DFT results

r2SCAN gives Y2Pt3ZnSi4 (space group P-4m2) a real part of the relative permittivity at 633 nm of 0.49 and an ε″(633 nm) of 12.

r2SCAN gives HfCoRhAl (space group F-43m) a real part of the relative permittivity at 633 nm of 11 and an ε″(633 nm) of 15.

r2SCAN predicts that orthorhombic Ca2Ag5Ga5 (space group Pmmm) has a real part of the relative permittivity at 633 nm of -9.3 and an ε″(633 nm) of 14.

r2SCAN predicts that tetragonal PtZnIn4 (space group P4/mmm) has a real part of the relative permittivity at 633 nm of -13 and an ε″(633 nm) of 25.

r2SCAN gives tetragonal NbPt6Sn (space group P4/mmm) a real part of the relative permittivity at 633 nm of 11 and an ε″(633 nm) of 31.

r2SCAN gives cubic YScNi4 (space group F-43m) a real part of the relative permittivity at 633 nm of -16 and an ε″(633 nm) of 24.

r2SCAN gives orthorhombic Mg2GaSi (space group Amm2) a real part of the relative permittivity at 633 nm of 20 and an ε″(633 nm) of 13.

r2SCAN predicts that hexagonal VMoGaC (space group P-6m2) has a real part of the relative permittivity at 633 nm of 11 and an ε″(633 nm) of 15.

r2SCAN gives tetragonal Mg2Ru2As (space group P4/mbm) a real part of the relative permittivity at 633 nm of 13 and an ε″(633 nm) of 18.

r2SCAN predicts that SmCo3B2 (space group P6/mmm) has a real part of the relative permittivity at 633 nm of 0.77 and an ε″(633 nm) of 22.

r2SCAN gives orthorhombic VIr5 (space group Cmmm) a real part of the relative permittivity at 633 nm of -13 and an ε″(633 nm) of 44.

r2SCAN gives cubic YPdAgIn (space group F-43m) a real part of the relative permittivity at 633 nm of -8.2 and an ε″(633 nm) of 8.1.

r2SCAN predicts that YScPd2Al4 (space group Amm2) has a real part of the relative permittivity at 633 nm of -2.7 and an ε″(633 nm) of 19.

r2SCAN predicts that trigonal KCeCu2P2 (space group P-3m1) has a real part of the relative permittivity at 633 nm of 9.3 and an ε″(633 nm) of 12.

r2SCAN predicts that trigonal Y2RuGa6 (space group P-3m1) has a real part of the relative permittivity at 633 nm of 2.0 and an ε″(633 nm) of 22.

r²SCAN+rVV10 predicts that monoclinic La6AsTe3S2 (space group C2/m) has a real part of the relative permittivity at 633 nm of 1.4 and an ε″(633 nm) of 2.4.

r2SCAN predicts that orthorhombic NaPdPb (space group Fmmm) has a real part of the relative permittivity at 633 nm of -5.6 and an ε″(633 nm) of 18.

r2SCAN gives cubic Cu2AgSn (space group Fm-3m) a real part of the relative permittivity at 633 nm of 2.7 and an ε″(633 nm) of 22.

r2SCAN gives tetragonal Ta2RuB2 (space group P4/mbm) a real part of the relative permittivity at 633 nm of 3.0 and an ε″(633 nm) of 21.

r2SCAN gives tetragonal MnPd7As2 (space group I4/mmm) a real part of the relative permittivity at 633 nm of -4.1 and an ε″(633 nm) of 21.

r2SCAN gives tetragonal YCuP2 (space group P4/nmm) a real part of the relative permittivity at 633 nm of 3.3 and an ε″(633 nm) of 11.

r2SCAN predicts that tetragonal BaCu5AuP2 (space group P4/mmm) has a real part of the relative permittivity at 633 nm of 1.2 and an ε″(633 nm) of 15.

r2SCAN gives trigonal Y3GaAl2 (space group P-3m1) a real part of the relative permittivity at 633 nm of -2.3 and an ε″(633 nm) of 32.

r2SCAN predicts that Cr4RhIr (space group F-43m) has a real part of the relative permittivity at 633 nm of 4.4 and an ε″(633 nm) of 48.

r2SCAN gives WRh3Ga2 (space group P4/mmm) a real part of the relative permittivity at 633 nm of -2.8 and an ε″(633 nm) of 27.

r2SCAN gives CoZnSb (space group F-43m) a real part of the relative permittivity at 633 nm of -0.74 and an ε″(633 nm) of 18.

r2SCAN predicts that cubic Mo3PtCuN (space group P2_13) has a real part of the relative permittivity at 633 nm of 0.72 and an ε″(633 nm) of 43.

r2SCAN predicts that La3Pd7Au2 (space group R-3m) has a real part of the relative permittivity at 633 nm of 0.08 and an ε″(633 nm) of 21.

r2SCAN gives Ti3V2P3 (space group P63/mcm) a real part of the relative permittivity at 633 nm of -3.4 and an ε″(633 nm) of 25.

r2SCAN predicts that ZrPd4Sb (space group Cmmm) has a real part of the relative permittivity at 633 nm of 7.0 and an ε″(633 nm) of 21.

r2SCAN predicts that cubic Pd6Al2B (space group Fm-3m) has a real part of the relative permittivity at 633 nm of -13 and an ε″(633 nm) of 23.

r2SCAN gives tetragonal Mg5InAl2 (space group I4/mcm) a real part of the relative permittivity at 633 nm of -30 and an ε″(633 nm) of 20.